Calculated properties

1. YGaN2 (Pmc21): Boltzmann equation in the hybrid HSE06 relative weight of the Wigner coherence term in κ_lat at 300 K (BTE with the HSE06 hybrid functional) 1.00 %, max/min LTC anisotropy at 300 K (DFT-HSE06 + BTE) 1.72, κL along the lowest-κ direction at 300 K (HSE06, BTE) 12.06 W/m-K, mode-averaged relative phonon linewidth ⟨Γ/ω⟩ (HSE06 + BTE, 300 K) 1.40 %, directionally averaged HSE06 κL at 300 K 17.4 W/m-K
2. AgZn₂GaSe₄ (I-42m): Boltzmann equation in the hybrid HSE06 relative weight of the Wigner coherence term in κ_lat at 300 K (BTE with the HSE06 hybrid functional) 3.00 %, max/min LTC anisotropy at 300 K (DFT-HSE06 + BTE) 1.02, κL along the lowest-κ direction at 300 K (HSE06, BTE) 3.54 W/m-K, mode-averaged relative phonon linewidth ⟨Γ/ω⟩ (HSE06 + BTE, 300 K) 1.90 %, HSE06-BTE ⟨κl⟩ at 300 K 3.60 W/m-K, average lattice thermal conductivity at 300 K for a grain size of 20 nm (HSE06) 1.2 W/m-K
3. AgMg₂AlTe₄ (I-42m): Boltzmann equation in the hybrid HSE06 relative weight of the Wigner coherence term in κ_lat at 300 K (BTE with the HSE06 hybrid functional) 2.39 %, max/min LTC anisotropy at 300 K (DFT-HSE06 + BTE) 1.06, κL along the lowest-κ direction at 300 K (HSE06, BTE) 2.96 W/m-K, mode-averaged relative phonon linewidth ⟨Γ/ω⟩ (HSE06 + BTE, 300 K) 1.51 %, HSE06-BTE ⟨κl⟩ at 300 K 3.01 W/m-K, average lattice thermal conductivity at 300 K for a grain size of 20 nm (HSE06) 0.877 W/m-K
4. Cu₂ZnO₄ (I4₁/amd): Boltzmann equation in the hybrid HSE06 relative weight of the Wigner coherence term in κ_lat at 300 K (BTE with the HSE06 hybrid functional) 2.12 %, max/min LTC anisotropy at 300 K (DFT-HSE06 + BTE) 5.07, κL along the lowest-κ direction at 300 K (HSE06, BTE) 7.61 W/m-K, mean phonon Γ/ω (HSE06, 300 K) 1.1 %, directionally averaged HSE06 κL at 300 K 28.24 W/m-K